DFT results

HSE06 with spin–orbit coupling run on ZnAl2B28 (space group P1), holes finished: maximum S²σ/τ at 300 K = 9.3 ×10¹⁰ W/(m K² s), maximum S²σ/τ at 600 K = 18 ×10¹⁰ W/(m K² s), maximum S²σ/τ at 900 K = 24 ×10¹⁰ W/(m K² s)
r²SCAN run on Na2Ca3Ta2O9 (sodium calcium tantalum oxide) (space group R32) finished: largest component of the Pockels tensor = 1.58 pm/V, largest EO figure of merit n³r = 9.33 pm/V, maximum electro-optic figure of merit n³r/ε (ε along the field) = 0.81 pm/V